1. Er-doped wurtzite GaN with Er on 41.7% of cation sites, stress-free, one quasi-random Ga28Er20N48 cell: r2SCAN+rVV10 density 7.595 g/cm³, effective polar phonon frequency perpendicular to the c axis 477 cm⁻¹, effective polar phonon frequency parallel to c 411 cm⁻¹
2. bare amorphous Al2O3, reaction [C4H12NSi]* + Hf(NMe2)4 → NMe2* + [C4H12NSi]Hf(NMe2)3* (Hf(NMe2)4 = tetrakis(dimethylamido)hafnium) at a full inhibitor layer of (dimethylamino)trimethylsilane (bound by SiMe3(NMe2) → SiC4H12N* + CH3*; 0.9 per nm²), 1.11 nm² cell: ωB97M-V//r2SCAN+rVV10 (remark: not checked against measurements; a higher saddle may lie on the way; an unconfirmed saddle; one patch of a glass that a learned potential made) ETS − E(separated reactants) -0.15 eV, activation barrier from the adsorbed state 1.10 eV
3. hexagonal Pd2Si (palladium silicide) (space group P-62m, #189), point defect H_i, most stable site, H next to 4 Pd: DFT-r2SCAN shortest hydrogen-palladium distance 1.76 Å, d(H–nearest ideal Pd site) 1.64 Å
4. 4H-silicon carbide (space group P63mc, #186), point defect Si_i, net spin 1 μB at charge -1 and 0 μB at charge -2: DD-r2SCAN (remark: one charge is never the lowest (negative U)) mass-weighted atomic displacement between the relaxed -1 and -2 charge states 1.39 amu^½ Å, peak atomic displacement for the -1/-2 charge-state pair 0.17 Å
5. O/β-antimonene (adatom on a free-standing monolayer): r2SCAN+rVV10 (remark: depends on the cell's size; not checked against measurements) binding energy of the free neutral atom to the sheet (positive if bound) 4.25 eV
6. Ta (space group Im-3m): DFT-PBEsol (remark: not checked against measurements) square of the Drude plasma energy, (ħω_p)² 82.9 eV²
7. δ-ZnCl2(100), reaction Zn* + en(g) → Zn(en)* (en = ethylenediamine) at a top Zn atom (originally bonded to 4 Cl), 1.82 nm² cell: HSE06-D3(BJ)//r2SCAN+rVV10 (remark: not checked against measurements) reaction energy of the ligand's uptake -1.31 eV
8. rutile-structured TiO2 with 2 aluminum substituted for titanium and 1 missing oxygen atom per 16 formula units, lowest arrangement found, (100) film at +1% biaxial strain, space group P1, the ideal rutile cell's axes, single domain at 0 K and fixed strain: r2SCAN+rVV10 with PBEsol's Born charges and ε∞ (remark: this method missed its lab check; the rutile cell can't hold a distortion that may lower it; the cell is polar, so this may be a frozen ferroelectric's response; undoped rutile TiO2 comes out much too soft) isotropic average of the static dielectric tensor 186, static εr perpendicular to the film surface 97.1, static κ along the a axis 97.7, static relative permittivity along the b axis 110, static relative permittivity along the c axis 349
9. Hf2Si (space group I4/mcm), (110) top surface, current along [001], single crystal with fully diffuse surfaces: r2SCAN + a Boltzmann size-effect model (remark: not checked against measurements; its bulk resistivity comes from a calculation that missed its lab check) resistivity of a 5 nm wide square wire at 295 K 27.0 micro-ohm cm, resistivity of a 10 nm wide square wire at 295 K 20.1 micro-ohm cm, resistivity of a 20 nm wide square wire at 295 K 16.6 micro-ohm cm
10. amorphous InGaZnO4 generated with a cooling rate of 3 K/ps, O atom (bonded to 1 In, 2 Ga and 1 Zn; 2.79 Å from the defect) at an O vacancy holding two H (charge +2; as one H on metal and a hydroxyl; the missing O was bonded to 3 Ga; nearest metals Ga at 1.6 Å, Ga at 2.1 Å, Ga at 2.7 Å, Ga at 2.9 Å and In at 3.4 Å): LAK on r2SCAN geometries (remark: such values missed their lab check; a learned potential made the glass; includes a lasting rearrangement of the glass; the sign means little, as η is near 1) ¹⁷O quadrupole coupling constant (C_Q) 3.00 MHz
11. Mo(111) with adsorbed CCHCHCHCCHO: rev-vdW-DF2 net Bader charge of the adsorbate -2.35 e, adsorption-induced work function shift Δφ for a surface area of 1.2 nm² per adsorbate -0.01 eV, highest-frequency harmonic mode of the adsorbate 3033 cm⁻¹
12. gaseous HfCl3(StBu)⁺, doublet, cation of: (tert-butanethiolato)trichlorohafnium: ωB97X-D3(BJ) stockholder (Hirshfeld) charge on Hf 0.70 e, algebraically smallest Hirshfeld charge of an individual chlorine atom -0.10 e, highest Hirshfeld charge on any Cl atom -0.08 e, Hirshfeld charge on the tert-butanethiolato ligand 0.57 e, Hirshfeld ρs(Hf) 0.04, minimum Hirshfeld atomic spin population ρs(Cl) 0.00
13. dissociation of TaHF3 into TaF3 and H in the gas phase: ωB97M-V//ωB97X-D3(BJ) (remark: not checked against measurements) bond dissociation energy (BDE) at 0 K 2.56 eV
14. amorphous HfO2 with 6.7 OH per nm², C atom (bonded to H and 2 N) of intact adsorbed imidazole, coverage 0.84 per nm²: r2SCAN+rVV10 (remark: one small patch, and a learned potential made the glass) internuclear distance of the carbon-hydrogen bond 1.08 Å, minimum C–N bond length 1.32 Å, longest C–N bond 1.35 Å, height above the topmost non-hydrogen atom of the adsorbate-free surface -1.0 Å
15. amorphous 2:3:1 indium-gallium-zinc oxide, O atom (bonded to 3 In; 3.29 Å from the defect) at an O vacancy (charge +2; the missing O was bonded to 2 In, 1 Ga and 1 Zn; nearest metals Ga at 1.7 Å, Zn at 2.1 Å, In at 2.4 Å, In at 2.5 Å and In at 3.5 Å): DFT-r2SCAN (remark: such values missed their lab check; a learned potential made the glass; includes a lasting rearrangement of the glass) ¹⁷O quadrupole coupling constant (C_Q) -4.56 MHz, EFG asymmetry parameter η 0.56
16. tetragonal (P42/nmc) Hf0.5Zr0.5O2 with Eu on 18.8% of the cation sites and compensating vacancies on 4.69% of the O sites, stress-free, one quasi-random Hf13Zr13Eu6O61 cell: DFT (LDA) (remark: not checked against measurements; the tetragonal cell is distorted, and is tetragonal only on average; nearer to cubic than to tetragonal) average high-frequency dielectric constant ε∞ 5.19
17. W native oxide, modeled as a-WO3 with 4.1 OH/nm², reaction C4H9S* → C4H8 + S* + H* at a full inhibitor layer of butanethiol (bound by BuSH + OH* → C4H9S* + H2O; 4.1 per nm²), 1.46 nm² cell: ωB97M-V//r2SCAN+rVV10 (remark: r2SCAN+rVV10 missed its lab check on layers' densities and losses; one patch of a glass that a learned potential made) activation barrier 2.23 eV, reaction energy to the adsorbed products 0.99 eV, reaction energy after desorption of the gaseous product 1.57 eV, desorption energy of the gaseous by-product 0.59 eV
18. rutile germanium dioxide (space group P42/mnm, #136), point defect Ga_Ge, in its lowest form at each charge: DD-r2SCAN (remark: the supercell may bias an open shell's anisotropy; not checked against measurements) strain derivative of the formation energy in charge state 0 under tensile biaxial strain in the (001) plane -83 meV/%, strain coefficient of the formation energy for uniaxial stress along [100], tension positive, charge state q = 0 -22 meV/%
19. gas-phase dissociation HfCp2(NH2)2⁻ → HfCp(NH2)2 + Cp⁻: ωB97M-V//ωB97X-D3(BJ) (remark: not checked against measurements; more diffuse functions might bind the anion more; the ion is at best metastable) fragmentation energy at 0 K 1.56 eV
20. indium zinc oxide (amorphous, 1 In per 3 Zn), O atom (bonded to 2 In and 2 Zn; 2.75 Å from the defect) at an O vacancy holding one H (charge -1; as H on metal; the missing O was bonded to 4 Zn; nearest metals Zn at 1.3 Å, Zn at 1.7 Å, Zn at 1.7 Å, Zn at 2.8 Å and In at 3.3 Å): HSE06 on r2SCAN geometries (remark: such values missed their lab check; a learned potential made the glass; it may ionize in a larger cell; metals trap two of the electrons, and in HSE06 such forms are almost never as stable as charge +1; includes a lasting rearrangement of the glass) ¹⁷O quadrupole coupling constant (C_Q) -1.95 MHz
21. gas-phase reaction cyclo[C(CH2CH3)CH2CH2CH2CH2CH] → cyclo[C(CH2)CH2CH2CH2CH2CH] + CH3: a collision-limit estimate on ωB97M-V//PBE0-D3(BJ) with Lindemann falloff (remark: not checked against measurements) log₁₀ kub (s⁻¹), upper bound at T = 300 °C and p(N2) = 100 Pa -9.9
22. dissociation of adsorbed SiClI into adsorbed SiCl and an adsorbed I atom on Ni-terminated δ-Ni2Si(100) (axes b < a < c): RPBE//rev-vdW-DF2 (remark: not checked against measurements; an adsorbate has partly split) energy of reaction with all species adsorbed separately -0.45 eV
23. amorphous SiO2 with 4.1 Si-CH3 per nm², etch step (*O)2Si(CH3)2 + HF(g) + NH3(g) → (*O)2SiF(CH3) + CH4(g) + NH3(g) (HF replacing CH3, with NH3 as the proton's relay), at the Si that starts bonded to O at 1.64, O at 1.65, C at 1.84 and C at 1.85 Å, whose 1.84 Å bond breaks, 1.45 nm² cell: HSE06-D3(BJ)//r2SCAN+rVV10 with a ωB97M-V cluster correction (remark: not checked against measurements; one patch of a glass that a learned potential made; one site of one small amorphous model) co-adsorption energy of the two reactant molecules (negative if bound) -1.02 eV
24. free pair of neutral titanium and tellurium atoms, lowest electronic state found, relative to the separate atoms: scalar-relativistic MP2 (remark: not checked against measurements) energy relative to the separated atoms at R = 1.2 Å 76.87 eV, energy relative to the separated atoms at R = 1.5 Å 22.06 eV, energy relative to the separated atoms at R = 1.6 Å 13.67 eV, energy relative to the separated atoms at R = 1.8 Å 3.775 eV, energy relative to the separated atoms at R = 2 Å -0.758 eV, energy relative to the separated atoms at R = 2.2 Å -2.516 eV